GGA-PBEsol gives Ti2CrIr (Fm-3m) a density of electronic states g(E) within roughly 0.4 eV on either side of the Fermi level of 0.892 states/eV per atom, a spin polarization around the Fermi energy of -33.92 % and a maximum local spin moment of 0.784 μ_B.
GGA-PBEsol gives MgAu3Zn4(010) surface (C2/m) (3.6-Å-thick slab) a γ_surf of 1.13 J m-2.